{"formula": "Be₃ZnSe₄", "sg": "I4̄2m, no. 121", "case": "carriers: holes", "xc": "PBEsol, with HSE06's band energies", "ρ_acoustic/ρ_total for holes, to the nearest 5% [%]": 5, "HSE06 valence-band density-of-states mass [m_0]": 0.57}
{"formula": "As₂S₃", "sg": "Pnma, no. 62", "case": "temperature: 600, bands: hse06, doping: 21", "xc": "Boltzmann transport at a constant relaxation time (r2SCAN's bands fitted to HSE06's, with spin-orbit coupling)", "CRTA Seebeck coefficient α at an n-type doping level of 10²¹ cm⁻³ and 600 K [uV/K]": -33, "electron transport effective mass at 600 K and a carrier density of 10²¹ cm⁻³ [m_0]": 0.59, "Nv*K* (n-type, n = 10²¹ cm⁻³, T = 600 K)": 0.9, "peak thermoelectric power factor (PF) for electrons at 600 K with a constant relaxation time of 10 fs [μW/(cm K²)]": 26.7, "maximum n-type power factor along the best axis at 600 K (τ = 10 fs) [μW/(cm K²)]": 70.6, "n-type PF_best/PF_worst at 600 K and the optimal doping for the best axis": 51.7}
{"formula": "Cu3Ta4O12", "sg": "Im-3", "xc": "r2SCAN+U", "E_form [eV per atom]": -2.51}
{"formula": "LiCuRu4O8", "sg": "F-43m", "xc": "DFT (r2SCAN)", "E_form [eV per atom]": -1.12}
{"formula": "BaCdGeS4", "sg": "Ama2", "xc": "r2SCAN+rVV10", "largest squared coupling factor of the longitudinal thickness mode [%]": 1.5, "d33,max [pC/N]": 5.0, "e33,max [C/m²]": 0.30, "maximum effective transverse piezoelectric coefficient e31,f [C/m²]": 0.24, "largest g33 over all crystal orientations [mV m/N]": 58.8, "maximum piezoelectric energy-harvesting FOM (e31,f)²/(ε_0ε_r) [GPa]": 0.8}
{"formula": "SnMgRb₂Te₄", "sg": "I4̄2m, no. 121", "xc": "r2SCAN+rVV10", "E_form [eV per atom]": -0.93}
{"formula": "(111) Fe₂Ca₂N₃ surface", "sg": "C2/m, no. 12", "xc": "DFT (r2SCAN)", "specific surface energy [J/m²]": 1.13}
{"formula": "RbKBaCu", "sg": "P-3m1", "xc": "DFT (r2SCAN)", "density [g/cm³]": 2.37, "decomposition energy ΔEd (compound minus competing phases) [meV per atom]": 21, "cohesive energy [eV per atom]": 1.88, "total DOS at the Fermi energy [per eV per atom]": 0.76}
{"formula": "Sn₃BiTe₂", "sg": "P3̄m1, no. 164", "xc": "r2SCAN+rVV10, for the best-conducting or the mean polarisation", "remark": "above a zero of ε1 at 0.24 eV that is too damped to count", "lowest plasmon energy for the electric field along the most conductive direction or averaged over directions [eV]": 14.64}
{"formula": "Hf3InB4", "sg": "P-6m2", "xc": "DFT (r2SCAN)", "rigidity modulus [GPa]": 142, "Young's modulus E [GPa]": 338}
{"formula": "AgRb₃", "sg": "P2₁/m, no. 11", "xc": "linear response in PBEsol", "electron-phonon coupling constant": 0.17}
{"formula": "ZnMgS₂", "sg": "I4̄2d, no. 122", "xc": "hybrid DFT (HSE06)", "E_form [eV per atom]": -1.26}
{"formula": "Tc₇MoZr₄", "sg": "P3̄m1, no. 164", "xc": "DFT (PBEsol)", "E_form [eV per atom]": -0.28}
{"formula": "(0001) MoWS₄ surface", "sg": "P6̄m2, no. 187", "xc": "r2SCAN+rVV10", "specific surface energy [J/m²]": 0.18}
{"formula": "GaAsO₄", "sg": "P2₁/c, no. 14", "case": "temperature: 300", "xc": "DFT (r2SCAN)", "highest principal lattice thermal conductivity (LTC) at 300 K from an r2SCAN phonon BTE calculation [W/m·K]": 29.60, "average lattice thermal conductivity κL at 300 K without isotope scattering (Boltzmann transport equation, r2SCAN) [W/m·K]": 23.15, "r2SCAN BTE 4ph share of heat-carrying phonon scattering at T = 300 K [%]": 3.8, "thermal-conductivity-weighted median phonon mean free path at 300 K from r2SCAN BTE calculations [nm]": 47.9, "BTE-calculated LTC along the a axis at 300 K using r2SCAN [W/m·K]": 29.52, "κL along b at 300 K (r2SCAN, phonon BTE) [W/m·K]": 19.47}
{"formula": "MgCa₂Te₃", "sg": "P3̄m1, no. 164", "case": "bands: hse06, direction: fastest, kelvin: 300, field: 100, length: 50", "xc": "ensemble Monte Carlo (on r2SCAN's valleys corrected by HSE06)", "peak electron drift velocity [10⁷ cm/s]": 0.91, "applied field needed to bring electrons to 90% of their highest drift velocity [kV/cm]": 120, "v_drift (electrons, F = 100 kV/cm) [10⁷ cm/s]": 0.75, "average electron energy at 100 kV/cm [eV]": 0.087, "mean electron velocity over the first 50 nm of travel (E = 100 kV/cm) [10⁷ cm/s]": 0.72, "Monte Carlo electron mobility along the field [cm²/Vs]": 99}
{"formula": "Pb4Sn2TaAsO13", "sg": "P21", "xc": "DFT (r2SCAN)", "density [g/cm³]": 8.83, "decomposition energy ΔEd (compound minus competing phases) [meV per atom]": 39, "cohesive energy [eV per atom]": 4.92}
{"formula": "Al₅Ge₃", "sg": "Pmma, no. 51", "xc": "DFT (r2SCAN)", "pressure coefficient of the highest zone-center phonon frequency [cm⁻¹ per GPa]": 6.82, "mode Grüneisen parameter of the highest-frequency zone-center phonon": 1.54, "Raman pressure coefficient ∂ω/∂p (highest-frequency Raman line) [cm⁻¹ per GPa]": 6.82, "lowest Grüneisen coefficient of Brillouin-zone-centre vibrations with frequencies exceeding 50 cm⁻¹": -0.93, "bulk modulus from hydrostatic compression [GPa]": 79, "highest Γ-point phonon frequency without LO–TO splitting [cm⁻¹]": 349}
{"formula": "Zn₂CdMgSe₄", "sg": "I4̄2m, no. 121", "xc": "r2SCAN+rVV10", "BTE-calculated LTC along the a axis at 300 K using r2SCAN [W/m·K]": 7.31, "κL along b at 300 K (r2SCAN, phonon BTE) [W/m·K]": 7.31, "c-axis phonon thermal conductivity κph at T = 300 K (Boltzmann transport equation, r²SCAN meta-GGA) [W/m·K]": 6.58, "thermal-conductivity-weighted median phonon mean free path at 300 K from r2SCAN BTE calculations [nm]": 120.5, "average lattice thermal conductivity κL at 300 K without isotope scattering (Boltzmann transport equation, r2SCAN) [W/m·K]": 7.30, "r2SCAN BTE 4ph share of heat-carrying phonon scattering at T = 300 K [%]": 16.4}
{"formula": "SnPd₃O₈", "sg": "P2₁/c, no. 14", "xc": "DFT (r2SCAN)", "average volume per atom [Å³ per atom]": 10.9}
{"formula": "AlGeO₃", "sg": "P3̄1m, no. 162", "xc": "DFT (r2SCAN)", "rigidity modulus [GPa]": 77, "Young's modulus E [GPa]": 197}
{"formula": "AsP", "sg": "Cmc2₁, no. 36", "case": "temperature: 300", "xc": "r2SCAN+D4", "c-axis phonon thermal conductivity κph at T = 300 K (Boltzmann transport equation, r²SCAN meta-GGA) [W/m·K]": 20.45}
{"formula": "ZrI3", "sg": "Pmmn", "case": "(011) surface", "xc": "r2SCAN+rVV10", "specific surface energy [J/m²]": 0.12}
{"formula": "(0001) Zn₁₅Mg₂Ca₂ surface", "sg": "R3̄m, no. 166", "xc": "DFT (r2SCAN)", "specific surface energy [J/m²]": 0.91}